Calculated properties

r2SCAN+rVV10 run on CoGeS₄ (P1) finished: mass density = 3.88 g/cc, formation energy with respect to competing phases = 45 meV/atom, cohesive energy of the solid = 3.97 eV per atom, electronic density of states at the Fermi level N(EF) = 0.14 per eV per atom
r²SCAN run on Zn₁₁Cu₃Mg₄ (P-1) finished: mass density = 6.26 g/cc, cohesive energy of the solid = 2.08 eV per atom, electronic density of states at the Fermi level N(EF) = 0.223 per eV per atom
r²SCAN run on TaMn₂Ba₄SbO₁₁F (I4mm) finished: mass density = 7.03 g/cc, formation energy with respect to competing phases = 11 meV/atom, cohesive energy of the solid = 5.68 eV per atom, electronic density of states at the Fermi level N(EF) = 0.11 per eV per atom
r2SCAN+U run on SrNiHf2O6 (Pmma) finished: mass density = 7.69 g/cc, formation energy with respect to competing phases = 55 meV/atom
r2SCAN+rVV10 run on ScGe3As5 (P3m1) finished: mass density = 5.20 g/cc, formation energy with respect to competing phases = 47 meV/atom, cohesive energy of the solid = 3.88 eV per atom, electronic density of states at the Fermi level N(EF) = 0.08 per eV per atom
r²SCAN run on lanthanum monosilicate (C2/c) finished: mass density = 5.19 g/cc, cohesive energy of the solid = 6.92 eV per atom
r²SCAN run on MnAs₂O₄ (P4₂/mbc) finished: mass density = 4.24 g/cc, formation energy with respect to competing phases = 21 meV/atom, cohesive energy of the solid = 4.38 eV per atom
r²SCAN run on AlCaIO₆ (P312) finished: mass density = 4.39 g/cc, formation energy with respect to competing phases = -62 meV/atom, cohesive energy of the solid = 4.62 eV per atom
r²SCAN run on CuW (P4/nmm) finished: mass density = 14.73 g/cc, formation energy with respect to competing phases = 67 meV/atom, cohesive energy of the solid = 5.86 eV per atom, electronic density of states at the Fermi level N(EF) = 0.34 per eV per atom
r²SCAN run on MnYSiO₅ (C2/c) finished: mass density = 4.63 g/cc, cohesive energy of the solid = 6.32 eV per atom
r2SCAN+U run on Cu2O(SeO4) (C2/m) finished: mass density = 4.69 g/cc
r²SCAN run on Sn₂WTi (P3m1) finished: mass density = 8.23 g/cc, formation energy with respect to competing phases = 119 meV/atom, cohesive energy of the solid = 4.86 eV per atom, electronic density of states at the Fermi level N(EF) = 0.33 per eV per atom
r2SCAN+U run on NbTi₂O₅ (P-1) finished: mass density = 5.09 g/cc, formation energy with respect to competing phases = 25 meV/atom
r2SCAN+rVV10 run on Ge3Se4 (R-3m) finished: mass density = 5.73 g/cc, formation energy with respect to competing phases = 69 meV/atom, cohesive energy of the solid = 3.48 eV per atom, electronic density of states at the Fermi level N(EF) = 0.35 per eV per atom
r2SCAN+rVV10 run on Ni₂CoZrP (Pmmn) finished: mass density = 7.64 g/cc, formation energy with respect to competing phases = 93 meV/atom, cohesive energy of the solid = 5.55 eV per atom, electronic density of states at the Fermi level N(EF) = 0.62 per eV per atom
r2SCAN+rVV10 run on Y2TaTe5 (P-1) finished: mass density = 6.44 g/cc, formation energy with respect to competing phases = 45 meV/atom, cohesive energy of the solid = 4.86 eV per atom, electronic density of states at the Fermi level N(EF) = 0.20 per eV per atom